Simulation summary

The (10-13) surface of LiPd (P-6m2) was studied in r²SCAN, where its surface energy equals 1.23 J/m².
The (110) surface of YMg11Ni (C2/m) (no spin) was studied in r²SCAN, where its surface energy equals 0.83 J/m².
The (111) surface of GePd7 (Fm-3m) was studied in r²SCAN, where its surface energy equals 1.37 J/m².
Within r²SCAN, the (311) surface of SrLaAl3O7 (Cmm2) is found to have a surface energy of 1.43 J/m².